Simulation summary

We ran r2SCAN+rVV10//rev-vdW-DF2 on the reaction tmm* → CH2C(CH)CH2* + H* on Ru/Si-terminated CsCl-type RuSi(110) (tmm: trimethylenemethane) (remark: not checked against measurements) and found that its ΔE of reaction with adsorbates at infinite separation is 0.56 eV.
When the reaction MoCp2H2 → MoH(C5H5)2* + H* (MoCp2H2 = bis(cyclopentadienyl)dihydridomolybdenum) on bare Ru(0001) slab (A = 1.01 nm² per cell) is calculated with rev-vdW-DF2//r2SCAN+rVV10 (remark: not checked against measurements; a structure isn't fully relaxed), the reaction energy before product desorption, relative to the separated reactants is -2.32 eV.